Simulation summary

- first intermediate in the aqueous cleavage of the Si-O bond of SiF3-OPO(OH)2 (a cluster model of phosphosilicate glass) by F⁻, 3 further explicit waters, etchant at 1 mol/L, associative path; at this point: adduct: ωB97M-V/SMD//B3LYP-D4 WBI of the Si–O bond to the leaving group 0.65, net atomic charge of the silicon centre from intrinsic atomic orbitals 2.05 e, IAO charge q(O) of the leaving atom -0.99 e